Compound & Symmetry & Case & Functional & Remark & Result \\
\hline
bare Rh(111) & - & intact adsorbed H2O2, coverage 1.01 per nm² & r2SCAN on r2SCAN+rVV10 geometries & at best metastable, as a reacted form is lower & work function with the adsorbate 5.15 eV \\
sinoite (Si2N2O) & - & O vacancy, spin state with total moment 0 μB for defect charge 0 and 1 μB for defect charge -1 & HISS & - & mass-weighted displacement ΔQ between the charge states (0/-1) 1.49 amu^½ Å; largest displacement of an atom between the charge states (0/-1) 0.18 Å \\
SiH4* → SiH3* + H* on Mo(110) precovered with 1.7 (CH3)3CN/nm² & - & 1.75 nm² of surface per periodic cell & RPBE//rev-vdW-DF2 & not checked against measurements; an adsorbed state may be short-lived; it may split as it lands & reaction energy (each species adsorbed separately) -0.37 eV \\
monoclinic P21/c ZrO2 with 6.25% cation-site Ni doping and 3.12% of O sites vacant for charge compensation & - & relaxed lattice parameters and positions (zero stress), one Zr30Ni2O62 SQS, no configurational averaging & DFT-r2SCAN & not checked against measurements & mean optical permittivity 4.80 \\
interstitial O in amorphous In-Ga oxide (In:Ga = 3:1) & - & at a site where it rests at charge 0 as a peroxide ion, with O bonded to In at 2.16 Å, In at 2.25 Å, In at 2.45 Å, and O bonded to Ga at 2.01 Å, In at 2.10 Å, Fermi level at the conduction band minimum, against ½O2 & HSE06 (relaxed in HSE06) & a learned potential made the glass; not checked against measurements, and a related check on crystals missed; one site in one model; a lower form of another sort isn't counted & formation energy (charge -1) 0.91 eV \\
rutile TiO2 with 1 Ba for Ti and 2 interstitial H in 16 formula units & - & lowest arrangement found, stress-free, space group P1, the ideal rutile cell's axes a ≤ b & DFT-PBEsol & not checked against measurements; the rutile cell is partly reconstructed; the rutile cell can't hold a distortion that may lower it; undoped rutile TiO2 comes out much too soft; includes local shifts around the defects & mean polar displacement of Ti along a 0.084 Å; mean polar displacement of Ti along b 0.064 Å; mean polar displacement of Ti along c 0.032 Å \\
SiF3 adsorbed on Si-terminated t-WSi2(112) & - & - & rev-vdW-DF2 & - & shortest bond from adsorbate Si to surface Si 2.33 Å; F-Si bond length within the adsorbate 1.60 Å \\
InGaZnO4 in a low-density amorphous state at 5.53 g/cm³ & - & Ga atom (bonded to 4 O; 3.83 Å from the defect) at interstitial H (charge -1; as H on metal; nearest metals In at 1.9 Å, In at 2.0 Å, Zn at 2.2 Å, Ga at 3.2 Å and Zn at 3.3 Å) & DFT-r2SCAN & not checked against measurements; a learned potential made the glass; usually not the lowest form at this charge; without the cell's charged background, about 0.2 eV higher per unit of positive charge; with the core hole its sign may differ & initial-state Ga 1s binding-energy shift (relative to its element's mean in the defect-free film) 0.28 eV; initial-state Ga 1s binding-energy shift (relative to the same atom without the defect) 0.03 eV \\
dissociation of Cu(OH)2⁺ into Cu(OH)⁺ and OH in the gas phase & - & - & ωB97M-V//ωB97X-D3(BJ) & not checked against measurements & dissociation energy at 0 K 1.89 eV \\
formation of Mo(NH2)(CO)3* and H* from Mo(NH3)(CO)3* on the Mo/N-terminated β-Mo2N(001) slab & - & - & rev-vdW-DF2 & this method missed its lab check & activation barrier from the adsorbed reactant 1.34 eV \\
PdSi & Pnma, orthorhombic & 0.2 atomic percent excess palladium & PBEsol + transition-state theory with r2SCAN vibrations & the same calculation in r2SCAN missed its lab check on diffusion in compounds; a lower path may exist & Arrhenius activation energy at 300 °C of the net-transport (not tracer) diffusivity of Si (along c) 1.40 eV; log10 of the net-transport (not tracer) diffusivity of Si in cm²/s at 100 °C (along c) -21.8; log10 of the net-transport (not tracer) diffusivity of Si in cm²/s at 300 °C (along c) -15.2; log10 of the net-transport (not tracer) diffusivity of Si in cm²/s at 400 °C (along c) -13.4 \\
4H-SiC & P6_3mc, hexagonal & complex of a B-on-Si substitution and the Si vacancy, hexagonal–hexagonal Si site pair, spin magnetic moment 2 μB at charge -1 and 3 μB at charge -2, in a higher-lying local minimum at charge -1 & DFT-r2SCAN & may be a broken-symmetry spin state; the spin is unsure; the pair isn't bound at some charges; such energies were too low in their lab check & vertical emission energy if radiative (electron capture at charge -1) 1.01 eV; vertical photoionization energy (electron release from charge -2) 1.44 eV; vertical emission energy if radiative (hole capture at charge -2) 1.17 eV; vertical photoionization energy (hole release from charge -1) 1.59 eV \\
gas-phase dissociative electron attachment e⁻ + YCp2 → YCp + Cp⁻ & - & - & B2GP-PLYP-D3(BJ)//ωB97X-D3(BJ) & not checked against measurements; a ground state's spin is unsure & thermochemical threshold energy at 0 K 2.42 eV \\
gas-phase silyl-transfer TS leading from the reactants SiH3N(CH3)2 and SiHCl3 to the products CH3N(CH3)SiH2SiCl3 and H2 & - & on the singlet potential energy surface & ωB97X-D3(BJ) & - & H-H distance (forming bond) 1.00 Å; H-H Mayer bond order (forming bond) 0.40 \\
Si(001)-(2×1):H with non-rebonded SB steps & - & reaction AsH3(g) + H* → AsH2* + H2(g) (exchange with a surface group; the two bonds swap partners) at a surface Si atom at a step's edge, cell cross-section 4.73 nm² parallel to the surface & ωB97M-V//r2SCAN+rVV10 & not checked against measurements & adsorption energy before reaction (negative if bound) -0.28 eV; reaction energy (from the separated reactants to the separated products) -0.27 eV; reaction energy (from the separated reactants to the adsorbed products, before desorption) -0.31 eV; desorption energy of the gaseous product 0.04 eV \\
reactant complex of the gas-phase abstraction Ti(N(CH3)2)4 + CH3 → Ti(CH3NCH2)(N(CH3)2)3 + CH4 & - & doublet state & r2SCAN-D4//ωB97X-D3(BJ) & not checked against measurements & enthalpy at 298 K relative to the separated reactants -6.4 kJ/mol \\
α-cristobalite SiO2(101) with 4.9 F per nm² & - & etch step (*O)SiF3 + FNO(g) → *ONO + SiF4(g) (FNO breaking the last Si-O back bond; once the site has reacted with 2 HF), 1.63 nm² cell & transition-state theory on RPBE//r2SCAN+rVV10 & r2SCAN+rVV10 missed its lab check on barriers; a lower path may exist & log10 of the rate of crossing the barrier in s⁻¹ (from the gas at 1 Torr, per free site, 25 °C) -18.9; log10 of the rate of crossing the barrier in s⁻¹ (from the gas at 1 Torr, per free site, 250 °C) -10.7; log10 of the rate of crossing the barrier in s⁻¹ (from the gas at 1 Torr, per free site, 600 °C) -6.1 \\
beta-Ga2O3 & - & oxygen monovacancy (V_O), 3-fold O site (2 Ga_oct neighbors), q = 0 & DFT-PBEsol & its small supercell probably lowers the symmetry; a lower structure may have been missed; this charge state may not be the stable one & distance from the vacant site to Ga (the nearest Ga) 1.49 Å; distance from the vacant site to Ga (the 2nd nearest Ga) 1.95 Å; distance from the vacant site to Ga (the 3rd nearest Ga) 1.99 Å \\
Zr4Al3 & P6/mmm, hexagonal & complex of one Zr atom on an Al site and one Al vacancy & DFT-PBEsol & the same calculation in r2SCAN missed its lab check on diffusion in compounds & effective formation energy (stoichiometric crystal at 300 °C) 2.55 eV \\
HF adsorbed on fluorinated wurtzite ZnO(10-10), with 11.9 F per nm² & - & coverage 0.75 per nm², intact & r2SCAN+rVV10 & not checked against measurements; the surface is metastable, as it has a lower form; at best metastable, as a reacted form is lower in r2SCAN+rVV10 & adsorption energy (negative if bound) -0.61 eV \\
CH3Br adsorbed on the Al-terminated (110) surface of γ-TiAl & - & - & RPBE//rev-vdW-DF2 & the same calculation in rev-vdW-DF2 missed its lab check & adsorption energy (negative if bound) 0.01 eV; formation energy (against CH4(g), HBr(g) and H2(g)) 0.85 eV \\
dipolar dissociation (DD) channel e⁻ + SiCl3Br → Cl⁻ + [SiCl2Br]⁺ + e⁻ (gas phase) & - & - & r2SCAN-D4//ωB97X-D3(BJ) & not checked against measurements & thermochemical threshold energy at 0 K 8.78 eV \\
amorphous ZrO2 on amorphous Al2O3 & - & Al atom (bonded to 4 O at 1.71 to 1.85 Å; 2.7 Å from the defect's centre; 4.4 Å into the amorphous Al2O3 from the interface) at an O vacancy (charge +2; 5.2 Å into the amorphous Al2O3 from the interface) in a stack & r2SCAN ΔSCF on HSE06 geometries & atoms' shifts narrowly missed their lab check; one small model of the interface; includes a wider rearrangement of the stack; the frozen core made Al's shifts 12% off in test molecules & core-level Al 2p binding-energy shift (relative to the same atom without the defect) 1.36 eV \\
loss of one H atom from adsorbed CH3C(CH2)OH to the Cu(111) surface, leaving CH2C(CH2)OH* and H* & - & - & harmonic transition-state theory on rev-vdW-DF2 & this method missed its lab check on barriers & log10 of the forward rate constant in s⁻¹ (200 °C) 1.6; log10 of the forward rate constant in s⁻¹ (300 °C) 3.5; log10 of the forward rate constant in s⁻¹ (400 °C) 4.8; log10 of the backward rate constant in s⁻¹ (300 °C, per site at unit coverages) 7.2; log10 of the reaction probability per collision from the gas (300 °C) -7.8 \\